Computed values

| crystal | method | Mo-C bond length in the transition state (breaking bond) [Å] | imaginary frequency of the transition state (magnitude, rigid slab) [cm⁻¹] | net adsorbate charge at the transition state from Bader analysis [e] | zero-point energy correction to the forward activation energy [eV] |
|---|---|---|---|---|---|
| reaction Mo(CH2CHCH2)Cp(CO)2* → Mo(CH2CHCH2)Cp(CO)* + CO* on Mo(111) | rev-vdW-DF2 | 3.14 | 89 | -3.03 | -0.08 |